Calculated properties

| compound | space group | functional | bulk modulus [GPa] |
|---|---|---|---|
| ordered In0.625Ga0.375Se | P3m1 | PET-OMAD-S+D3(BJ) (machine-learned potential) | 37 |